DFT results

* a shorted capacitor of polar (Pca21) Hf0.5Zr0.5O2 (001) between O-ended RuO2(100) electrodes, 8 cation planes thick, ordered alloy, rutile RuO2 strained to fit the film, abrupt single-domain model, polarization counted from cubic fluorite, with 1/2 O added and 1/2 H added for each outermost cation at its top interface, polarized toward the top interface: PBEsol on r²SCAN+rVV10 geometries (remark: the same calculation in HSE06 missed its lab check; sensitive to spin) n-type SBH (polarization away from the interface) 3.22 eV, φ<sub>Bn</sub> at the interface where P points from the film into the electrode 3.35 eV, p-type SBH (polarization away from the interface) 0.87 eV, E<sub>F</sub> − E<sub>V</sub> at the interface that the polarisation points towards 0.74 eV
* reaction of HBr with AlCl₂(H₂O)–PH₂ (model compound for AlP) that cleaves the Al–P linkage in aqueous solution, 1 M pre-complexed etchant, +3 explicit H2O, new metal-ligand bond forms first: PBE0-D3(BJ)/SMD//B3LYP-D4 (remark: this method missed its lab check; the metal has fewer neighbors than in many solids, so may react far more easily than its film; the metal may hold too few waters; ωB97M-V's barriers on metals are below measured ones) maximum Gibbs energy rise from the reactants or any minimum to a later transition state at 25 °C 43.2 kJ mol⁻¹, log10 of the Eyring rate constant per bond (s⁻¹) at 25 °C and 1 M preassociated etchant 5.2
* Ta<sub>4</sub>N<sub>5</sub> (I4/m, no. 87), O<sub>i</sub> migration, in the (001) plane, where transport is slowest: PBEsol + harmonic transition-state theory on rescaled r²SCAN geometries and vibrations (remark: not checked against measurements; most of the impurity would be trapped at vacancies, so a measured diffusivity would be lower) base-10 logarithm of the diffusivity D (m²/s) at 100 °C -42.4, base-10 logarithm of the diffusivity D (m²/s) at 400 °C -26.2, base-10 logarithm of the diffusivity D (m²/s) at 800 °C -18.7, diffusion activation energy Q (from the slope of the Arrhenius plot at 400 °C) 2.69 eV, base-10 logarithm of the Arrhenius prefactor for diffusion in m²/s at 400 °C -6.1
* elementary step CH<sub>3</sub>CHCH<sub>3</sub>* → CH<sub>3</sub>CHCH<sub>2</sub>* + H* at the Si/Ti-terminated (0001) surface of Ti<sub>5</sub>Si<sub>3</sub>: harmonic transition-state theory on rev-vdW-DF2 (remark: this method missed its lab check on barriers; the program warned about an electronic state; the barrier may be too low, as DFT didn't follow the whole path) log10 k<sub>fwd</sub> (s⁻¹) at 200 °C 5.5, log10 k<sub>fwd</sub> (s⁻¹) at 300 °C 6.8, log10 k<sub>fwd</sub> (s⁻¹) at 400 °C 7.7, log₁₀(k_−1/s⁻¹), reverse step, per site with θ = 1 for each reacting adsorbate, T = 300 °C -1.6
* forward step Co(CH<sub>3</sub>CH(CH<sub>3</sub>)NC(CH<sub>2</sub>)NCH(CH<sub>3</sub>)CH<sub>3</sub>)* → Co* + CH<sub>3</sub>CH(CH<sub>3</sub>)NC(CH<sub>2</sub>)NCH(CH<sub>3</sub>)CH<sub>3</sub>* on the mixed Co/Si-terminated CoSi<sub>2</sub>(110) surface: harmonic transition-state theory on r²SCAN+rVV10//rev-vdW-DF2 (remark: the same calculation in rev-vdW-DF2 missed its lab check on barriers; the saddle has no imaginary mode on a rigid slab; the barrier may be too low, as DFT didn't follow the whole path) log10 k<sub>fwd</sub> (s⁻¹) at 200 °C 2.3, log10 k<sub>fwd</sub> (s⁻¹) at 300 °C 4.3, log10 k<sub>fwd</sub> (s⁻¹) at 400 °C 5.6, log₁₀(k_−1/s⁻¹), reverse step, per site with θ = 1 for each reacting adsorbate, T = 300 °C -1.0
* monoclinic HfO2 (P21/c), N on O's site next to Y on Hf's site, in its lowest form at each charge: HSE06 (remark: the supercell may bias an open shell's anisotropy; not checked against measurements) (+4/+3) charge transition level above the VBM at -1.5% hydrostatic volume change 0.635 eV, (+4/+3) charge transition level above the VBM at +1.5% hydrostatic volume change 0.797 eV, Fermi level above E<sub>V</sub> at which the stable charge state changes between +4 and +3, with -2% biaxial strain in the (001) plane 0.659 eV, Fermi level above E<sub>V</sub> at which the stable charge state changes between +4 and +3, with +2% biaxial strain in the (001) plane 0.860 eV, thermodynamic transition level ε(+4/+3) relative to the valence band maximum, uniaxial stress along [100] giving -1% strain 0.727 eV, thermodynamic transition level ε(+4/+3) relative to the valence band maximum, uniaxial stress along [100] giving +1% strain 0.687 eV
* bare hexagonal La<sub>2</sub>O<sub>3</sub>(0001) surface, O atom (bonded to C, and to 2 La of the surface) of intact adsorbed acetic acid, at a coverage of 0.83/nm²: r²SCAN on r²SCAN+rVV10 geometries (remark: at best metastable, as a reacted form is lower; a little less sure, as it converged slowly) O Bader charge (core-hole state, incl. hole charge) -0.75 e, screening electrons gained by the adsorbate with the core hole (Bader count, which overstates charge transfer) 0.29
* CF<sub>2</sub>C(O)CC(CF)O* dissociating to CC(O)CC(CF<sub>2</sub>)O* + F* on Al/Cu-terminated η2-CuAl(001) (b < c < a): RPBE//rev-vdW-DF2 (remark: no saddle, as the path falls straight to the products) energy of the highest point on the proposed path relative to the adsorbed reactant 0.37 eV
* RuCl2(CO)3 adsorbed on Ru(0001) precovered with 13.2 Al per nm², 1.59 nm² cell: rev-vdW-DF2 (remark: an adsorbed state may be short-lived; it may split as it lands; the search may have missed a lower arrangement of the layer) q<sub>Bader</sub>(ads) -2.93 e, adsorption-induced work function change 0.30 eV, highest harmonic vibrational frequency of the adsorbate 2014 cm⁻¹
* TiN(100), initially bare, with N swapped for 2 O at 5.6 nm⁻², recoil ejection of TiO from the surface, kick along the outward normal to the group TiO as a whole with ligands that it shared with its neighbours, which has 1 Ti-N, 3 Ti-O and 1 O-Ti bonds to the surface and whose Ti is outermost, 0.71 nm² cell at 0 K, one trajectory after a recoil of 13.4 eV: r²SCAN molecular dynamics vertical displacement of TiO at 8.54 fs 0.53 Å, vertical displacement of TiO at 18.08 fs 1.05 Å, vertical displacement of TiO at 28.88 fs 1.57 Å, vertical displacement of TiO at 39.78 fs 2.03 Å, vertical displacement of TiO at 53.32 fs 2.52 Å, vertical displacement of TiO at 69.94 fs 3.01 Å
* InAlP2 (P-4m2), As on Al's site: r²SCAN with HSE06 band edges zero-phonon transition energy for electron capture by the q = +1 defect 1.23 eV, lattice relaxation energy for electron capture by the +1 charge state 0.24 eV, mean phonon energy ħω for electron capture at q = +1 37 meV, lower-bound estimate of the Huang–Rhys parameter S for electron trapping in charge state +1 6.4, classical electron capture barrier for charge state +1 1.03 eV, spectral width of the emission at T = 300 K (e⁻ capture, initial q = +1) 0.28 eV
* monoclinic ZrO2 (P21/c), Sc on Zr's site next to Y on Zr's site, charge -1, spin 1/2, about C1 symmetry, nucleus: Y with 7 O at 2.16 to 2.36 Å, part of the defect, 2.36 Å from the atom with the most spin: HSE06 (remark: this charge is never the stable one; the isotropic part lacks core polarization) smallest-magnitude principal value of the ⁸⁹Y hyperfine tensor 3.40 MHz, ⁸⁹Y principal hyperfine coupling constant (intermediate in magnitude) 3.54 MHz, yttrium-89 principal hyperfine coupling of greatest magnitude 3.89 MHz
* gas-phase dissociative ionization e⁻ + Te(NH2)(NEt2) → Te(NEt2)⁺ + NH2 + 2 e⁻: PBE0-D3(BJ)//ωB97X-D3(BJ) (remark: not checked against measurements; a ground state's spin is unsure) thermodynamic threshold energy at 0 K 9.37 eV
* LaSi<sub>2</sub> (I4<sub>1</sub>/amd, no. 141), Si lattice sites left vacant at random, mean over directions with stationary atoms, defect-to-lattice-site ratio 6.2:100, or 9% of the silicon positions: LDA + Kubo-Greenwood on PBEsol geometries (remark: from only one cell) electrical resistivity in the T → 0 limit 87.9 μΩ-cm, ratio of residual resistivity ρ<sub>0</sub> to defect content 14 μΩ cm per % of sites
* HfF4(100) with one added HfF4 unit, ligand transfer F* + Hacac → acac* + HF, which hands acac to the added Hf atom (originally bonded to 6 F), 1.52 nm² cell: r²SCAN+rVV10 (remark: not checked against measurements) reactant adsorption energy before reaction (negative means binding) -2.12 eV, ΔE<sub>r</sub> from isolated reactants to desorbed products -0.83 eV, reaction energy from the separated reactants to the adsorbed products, before desorption -1.37 eV, desorption energy of the product molecule 0.54 eV, energy of the separated products relative to the separated reactants, in the most stable surface configuration found -1.03 eV
* single Cd atom on freestanding h-BN monolayer with a 21.8° tilt grain boundary of pentagon-heptagon (5-7) pairs containing N-N bonds, adsorption geometry, approach from the underside: r²SCAN+rVV10 (remark: this method missed its lab check) height above the mid-plane of the sheet -3.24 Å